Simulation summary

Within HSE06 hybrid DFT, trigonal Bi2Ge2Te5 is found to have a calculated E_gap of 0.99 eV.
Within r2SCAN+rVV10, AcSiSe3 (space group P21/c) is found to have a volume of 27.6 Å³/atom.
Mg4FeO5 (space group C2/m) was studied in r2SCAN+U+rVV10, where its D_calc equals 4.11 g/cc and its energy relative to the most stable decomposition products equals 8 meV per atom.
Ti2Re (space group P-3m1) was studied in RPBE, where its RPBE adsorption energy of H equals -0.84 eV.